* Au₄In₅Pd₂Sn₃ [P1, #1]: LDA (remark: doubtful: it includes the strain energy of another functional's geometry) mixing energy relative to PdAu₂Sn₄ and PdAu₂In₄ in the C2/m structure 1.459 meV per atom